First-principles data

With r2SCAN, we obtain for Ti4NiH5 (Imm2) a maximum zone-center phonon frequency without the nonanalytic correction of 1412 cm-1, a lowest optical phonon frequency of 110 cm-1 and a frequency of H vibrating in phase with its periodic images of 1273 cm-1.